rhombohedral ordered PbZr0.5Ti0.5O3 (space group R3m), substitutional cerium impurity at the lead site, at the 3a Wyckoff position with 9 O nearest neighbours, average distance 2.77 Å; r2SCAN meta-GGA; QTAIM charge of the Ce atom with the defect in the +2 charge state: 2.40 e; QTAIM charge of the Ce atom with the defect in the +1 charge state: 2.17 e